Computed values

- SrCaGe(001)/trigonal SiO$_{2}$(10$\bar{1}$0) junction: r²SCAN+rVV10 with HSE06 band edges valence band discontinuity ΔE$_{v}$ (positive if higher in SrCaGe) 5.75 eV, conduction band discontinuity ΔE$_{c}$ (positive if higher in SrCaGe) -1.27 eV